According to transition-state theory on rev-vdW-DF2//r²SCAN+rVV10 (no better than guessing on published processes), the initial uptake of bis(ethylcyclopentadienyl)ruthenium after the inhibitor benzotriazole (100 Pa; a layer with a one-molecule gap in each cell wherever it stays) on pair of bare Ru(0001) and, as its reference, amorphous SiO2 with 4.1 OH/nm² (P_prec = 10 Pa) (remark: this method missed its lab check on sticking probabilities; first steps on ideal surfaces, not a film's selectivity; one patch of a glass that a learned potential made; the limits are for a further step that takes 1 s or no time; the slab has a lower form; this approach missed its lab check on selectivity; uptake on Ru(0001) may be too high; uptake on SiO2 may be too low) has a lower limit of log10 of the uptake rate on Ru(0001) over that on SiO2 (150 °C) of 14.2 and a upper limit of log10 of the uptake rate on Ru(0001) over that on SiO2 (150 °C) of 20.2.